Relaxed structures from a DFT study of the reaction Sc(Me-amd)Cp2* + H* → Sc(Me-amd)(Cp)* + CpH* on Al/Sc-terminated Al3Sc(111) precovered with 6.9 H per nm²

They can include metastable forms and reference structures, such as a clean host or a free molecule. Learned potentials proposed many of the starting structures, and made any amorphous part.

A slab (Al84H14Sc28), relaxed in rev-vdW-DF2 with the first 56 atoms held:
126
Lattice="15.3199 0 0 -7.66 13.2674 0 0 0 27.5" pbc="T T F"
Sc 0 0 6
Al 7.66 0 6
Al 2.736 0.948 6
Al 10.396 0.948 6
Sc 5.471 1.895 6
Al 13.131 1.895 6
Al 0.547 2.843 6
Al 8.207 2.843 6
Al 3.283 3.791 6
Sc 10.943 3.791 6
Al -1.641 4.738 6
Al 6.019 4.738 6
Sc 1.094 5.686 6
Al 8.754 5.686 6
Al -3.83 6.634 6
Al 3.83 6.634 6
Al -1.094 7.581 6
Sc 6.566 7.581 6
Al 1.641 8.529 6
Al 9.301 8.529 6
Sc -3.283 9.477 6
Al 4.377 9.477 6
Al -0.547 10.424 6
Al 7.113 10.424 6
Al -5.471 11.372 6
Sc 2.189 11.372 6
Al -2.736 12.32 6
Al 4.924 12.32 6
Al 6.019 0.316 8.364
Al 13.678 0.316 8.364
Al 1.094 1.264 8.364
Sc 8.754 1.264 8.364
Al 3.83 2.211 8.364
Al 11.49 2.211 8.364
Sc -1.094 3.159 8.364
Al 6.566 3.159 8.364
Al 1.641 4.107 8.364
Al 9.301 4.107 8.364
Sc 4.377 5.054 8.364
Al 12.037 5.054 8.364
Al -0.547 6.002 8.364
Al 7.113 6.002 8.364
Al 2.189 6.95 8.364
Sc 9.848 6.95 8.364
Al -2.736 7.897 8.364
Al 4.924 7.897 8.364
Sc 0 8.845 8.364
Al 7.66 8.845 8.364
Al -4.924 9.793 8.364
Al 2.736 9.793 8.364
Al -2.189 10.74 8.364
Sc 5.471 10.74 8.364
Al 0.547 11.688 8.364
Al 8.207 11.688 8.364
Sc -4.377 12.636 8.364
Al 3.283 12.636 8.364
Sc 12.04 0.631 10.724
Al -0.545 1.613 10.737
Sc 2.182 2.538 10.738
Al 9.869 2.529 10.739
Sc 7.653 4.4 10.691
Al 10.414 5.335 10.726
Sc -2.19 6.319 10.728
Al 0.543 7.276 10.73
Al -4.354 8.236 10.729
Sc -1.107 12.005 10.711
Al 6.563 12.013 10.718
Al 1.646 12.933 10.739
Al -6.012 12.954 10.729
Al 4.355 0.646 10.768
Al 7.094 1.56 10.77
Al 4.903 3.474 10.768
Al 12.61 3.469 10.804
Al -0.003 4.408 10.754
Al 2.77 5.388 10.768
Al 5.479 6.337 10.762
Al 8.208 7.257 10.763
Sc 3.286 8.222 10.752
Al -1.616 9.159 10.812
Al 6.025 9.175 10.752
Al 1.109 10.101 10.772
Sc 8.744 10.098 10.761
Al -3.849 11.051 10.771
Al 3.86 11.067 10.771
Sc 0.004 0.04 13.046
Al 8.759 5.633 13.031
Al 10.308 0.95 13.141
Sc 5.45 1.908 13.135
Al 8.189 2.808 13.085
Sc 10.934 3.777 13.135
Al 5.958 4.786 13.098
Sc 1.086 5.706 13.063
Al 11.407 6.639 13.124
Al 9.345 8.486 13.148
Sc -3.294 9.481 13.139
Sc 2.226 11.381 13.135
Al -2.809 12.339 13.111
Al 2.692 0.924 13.234
Al 13.196 1.901 13.204
Al 3.259 3.879 13.236
Al -1.584 4.728 13.206
Al -1.069 7.561 13.207
Sc 6.62 7.634 13.169
Al 4.36 9.478 13.154
Al -0.514 10.445 13.172
Al 7.134 10.574 13.162
Al -5.492 11.44 13.247
Al 4.987 12.347 13.158
Al 0.001 13.233 13.171
Al 0.547 2.87 13.294
Al 3.803 6.646 13.273
Al 1.554 8.515 13.268
H 5.984 0.182 14.139
H 11.473 2.054 14.125
H 6.644 3.297 14.116
H 9.14 4.107 14.128
H 12.06 5.2 14.135
H 7.2 5.866 14.087
H -2.701 7.775 14.142
H 5.957 9.342 14.06
H -2.143 10.878 14.13
H 3.351 12.78 14.128
H 3.712 2.261 14.163
H 2.813 9.709 14.174
H -5.028 9.854 14.162
H 8.142 8.327 14.349
